At the OFR2 level, a Cd-for-Mo substitution (Cd$_\text{Mo}$) in beta-Mn-type Mo$_3$Al$_2$C (1 out of 12) shows an electronic density of states near the Fermi level (within about 0.4 eV) of 0.590 states/eV per atom.
At the MGGAC level, the (101) ordered In$_{0.5}$Ga$_{0.5}$Te surface (I4/mcm, No. 140) (5.2 Å slab) shows an E$_{vac}$ − E$_{VBM}$ of 4.95 eV.
At the M06 level, HfV$_2$WO$_{10}$ (P4, No. 75) shows a computed largest E$_g$ near the Fermi energy of 3.175 eV and a computed E$_{LUMO}$ − E$_{HOMO}$ of 3.175 eV.
According to SOGGA, Zn$_2$Cr$_3$AlSe$_8$ (R$\bar{3}$m, No. 166) has a computed largest E$_g$ near the Fermi energy of 0.257 eV and a computed E$_{LUMO}$ − E$_{HOMO}$ of 0.257 eV.
At the r2SCAN level, the (100) ScCoH$_3$ surface (Cmcm, No. 63) (3.4 Å slab) shows a specific surface energy of 1.34 J/m2.
At the PBEsol level, a neutral La antisite on the Ga site (La$_\text{Ga}$) (site 1 of 3) in La$_2$Cu$_3$Ga$_4$Al (P$\bar{4}$m2, No. 115) (30 atoms per supercell, pure elements as reference) (remark: doubtful) shows a formation enthalpy of 1.86 eV.
According to r2SCAN, a neutral Ca vacancy in CaNi3Al2 (P6/mmm) (36-atom cell) has an average outward relaxation of the first-neighbor shell around the defect of 0.041 angstrom and a displacement d$_{max}$ of the most displaced host atom of 1.249 angstrom.
At the DD-r2SCANH level, a neutral Si vacancy in SrAlSiN3 (P21) (48-atom cell) shows a computed largest E$_g$ near the Fermi energy of 1.901 eV, a computed E$_{LUMO}$ − E$_{HOMO}$ of 1.549 eV, a net spin magnetic moment per cell of 3.999 μB and a maximum spin magnetic moment on a single atom of 0.578 μB.
According to r2SCAN, InGaTe3 (Cc) has a formation energy from the elements of -0.43 eV per atom.
At the PBEsol level, LaNi$_3$Cu$_2$ (P6/mmm, No. 191) shows an electronic density of states near the Fermi level (within about 0.4 eV) of 0.669 states/eV per atom.
At the r2SCAN level, a neutral Pd antisite on the Au site (Pd$_\text{Au}$) in LaPdAuSn$_2$ (P$\bar{1}$, No. 2) (30 atoms per supercell, pure elements as reference) shows a formation enthalpy of -0.41 eV.
At the PET-OMAD-S (machine-learned potential) level, a Zr-for-vanadium substitution (Zr$_\text{V}$) in L12 VCo$_3$ (1 out of 8) shows a ΔE$_{sub}$ of 0.30 eV.
At the r2SCAN level, a neutral interstitial H atom (H$_\text{i}$) in HfSn$_3$O$_8$ (Immm, No. 71) (cell size N$_{atoms}$ = 24) shows a displacement d$_{max}$ of the most displaced host atom of 0.346 angstrom.
At the r2SCAN level, a sheet of ScAgP2Se6 shows an E$_{vac}$ − E$_{VBM}$ of 5.97 eV.
According to HSE06, V substituting for Cd in CdAs2 (I4122) (1 in 16) has a computed E$_{LUMO}$ − E$_{HOMO}$ of 0.906 eV, a net spin magnetic moment per cell of 3 μB and a maximum spin magnetic moment on a single atom of 2.659 μB.
At the r2SCAN level, an Ag-for-Zn substitution (Ag$_\text{Zn}$) in ordered Hg$_{0.5}$Zn$_{0.5}$Se (P$\bar{4}$m2, No. 115) (1 out of 8) shows an a-axis length of 4.179 angstrom, a c-axis length of 5.982 angstrom, a mean dopant-site bond length (CN = 4) of 2.605 angstrom and a volumetric strain based on volume per atom of 0.781 %.
At the PBEsol level, ordered VNi$_5$As$_{0.5}$P$_{0.5}$ (I4/mmm, No. 139) shows an electronic density of states near the Fermi level (within about 0.4 eV) of 0.986 states/eV per atom, a spin polarization near the Fermi level of 23.95 %, a maximum spin magnetic moment on a single atom of 0.657 μB and a mixing energy relative to VNi$_5$As and VNi$_5$P in the P4/mmm structure of 11.10 meV per atom.
At the PBEsol level, the (11$\bar{2}$0) Fe$_7$Co surface (P$\bar{6}$m2, No. 187) (6.1 Å slab) (remark: doubtful) shows a mean nearest-neighbor separation of 2.346 angstrom, a vertical distance between the film's topmost and bottommost nuclei of 4.937 angstrom and a shortest interatomic contact of 2.320 angstrom.
At the r2SCAN level, the (010) ordered MgHf$_{0.5}$Zr$_{1.5}$N$_3$ surface (C2/m, No. 12) (4.8 Å slab) shows a workfunction of 2.67 eV.
At the r2SCAN level, the (101) Ti$_4$FeRh surface (P4/mmm, No. 123) (11.4 Å slab) shows a workfunction of 3.30 eV.
At the HSE06 level, the (100) surface of Cd2HgTe3 (Pmn21) (4.6 Å film) shows a computed direct gap E$_g$,dir of 2.433 eV.
According to HSE06, the (100) Ba$_2$TaAs$_3$ surface (Cmcm, No. 63) (6.4 Å slab) (remark: doubtful: it includes the strain energy of another functional's geometry) has a specific surface energy of 0.58 J/m2.
According to HSE06, Co substituting for Zn in Zn3N2 (Ia-3) (1 in 24) has a computed largest E$_g$ near the Fermi energy of 0.864 eV, a computed E$_{LUMO}$ − E$_{HOMO}$ of 0.864 eV, a net spin magnetic moment per cell of 3 μB and a maximum spin magnetic moment on a single atom of 2.496 μB. Experimentally, Zn3N2 (Ia-3) has an optical gap of 1.52 eV (film, direct transition assumed, optical absorption).
At the HSE12s level, Ti$_3$Cu (P4/mmm, No. 123) (remark: doubtful: the average over energy may be far from the value at the Fermi level itself, and can even change the other way) shows an electronic density of states near the Fermi level (within about 0.4 eV) of 0.720 states/eV per atom.